Calculated properties

WC run on Ti2GeSi3 (space group No. 13), (010) slab, 8.3 Å slab finished: electronic density of states near the Fermi level (within about 0.2 eV) = 0.563 states/eV per atom
GGA-PBEsol run on TiAuCu2 (space group No. 123) finished: formation energy from the elements = -0.11 eV atom⁻¹